{"formula": "Ti4Bi4BaO15", "sg": "#9", "xc": "r2SCAN meta-GGA", "modulus of rigidity (G) [GPa]": 52, "Young's modulus [GPa]": 132}
{"formula": "SnBaO2", "sg": "#15", "xc": "r2SCAN meta-GGA", "formation energy from the elements [eV/atom]": -2.14}
{"formula": "Pd9B2", "sg": "P-31m", "xc": "r2SCAN meta-GGA", "bulk modulus B [GPa]": 172}
{"formula": "Al2Ir3Ru2ZrHf2LiSi", "sg": "#44", "xc": "r2SCAN meta-GGA", "formation energy from the elements [eV/atom]": -0.92}
{"formula": "BeEu2Si3(10-14) surface", "sg": "#194", "xc": "r2SCAN meta-GGA", "remark": "on (10−14), C next to Eu, H to Be and Eu", "r2SCAN CH4* dissociation barrier [eV]": 0.93, "dissociative adsorption barrier of gas-phase CH4 (r2SCAN) [eV]": 0.74, "energy of dissociatively adsorbed CH4 with adjacent fragments, using the r²SCAN functional [eV]": 0.21, "TS energy for CH4 bond scission calculated with the r2SCAN meta-GGA [eV]": 0.74}
{"formula": "Hf8Ti24CuC20S16", "sg": "P-3m1", "xc": "r2SCAN meta-GGA", "formation energy from the elements [eV/atom]": -1.27}
{"formula": "La2Rh", "sg": "Pnma", "xc": "r2SCAN meta-GGA", "total magnetic moment per atom [μ_B/atom]": 0.00}
{"formula": "Ga3Te2S", "sg": "#8", "xc": "optB86b-vdW", "total magnetic moment per atom [μ_B/atom]": 0.00}